{"compound": "ML PtS₂/ML Ga₂Te₃ vdW heterostructure (Ga₂Te₃ in the polar α-In₂Se₃ phase)", "system": "2×2 top layer, 30° interlayer rotation, √3×√3 polar bottom layer strained to fit, its intrinsic dipole pointing away from PtS₂ above its sixfold side", "method": "HSE06 on r2SCAN+rVV10 geometries", "remark": "not checked against measurements", "valence band maximum relative to the vacuum above (at 0.47 of the way from Γ to K in the supercell's folded zone) [eV]": -5.619, "share of the valence band maximum on layer 1 from the bottom [%]": 100, "share of the valence band maximum on layer 2 from the bottom [%]": 0.00, "conduction band minimum relative to the vacuum above (at M in the supercell's folded zone) [eV]": -4.937, "share of the conduction band minimum on layer 1 from the bottom [%]": 93, "share of the conduction band minimum on layer 2 from the bottom [%]": 7}
{"compound": "a 5-layer stack of H-MoTe2 in AbA CaC BcB CaC AbA stacking", "system": "sites lettered from the bottom, anions in capitals", "method": "DFT (LDA)", "remark": "not checked against measurements", "valence band maximum relative to the vacuum above [eV]": -5.070, "conduction band minimum relative to the vacuum above [eV]": -4.308}